rev-vdW-DF2 gives HfF4/θ-TaN(0001), bare Ta termination (molecular adsorption, coverage 1.12 nm⁻²) (remark: the surface is metastable, as it has a lower form; at best metastable, as a reacted form is lower in r2SCAN+rVV10) a shortest bond from adsorbate Hf to surface Ta of 2.78 Å.